Simulation summary

ωB97M-V without VV10//ωB97X-D3(BJ) run on gaseous Mo(C2H4)(CO)5, name: pentacarbonyl(ethylene)molybdenum (remark: not checked against measurements) finished: mean static electronic polarizability = 22.2 Å³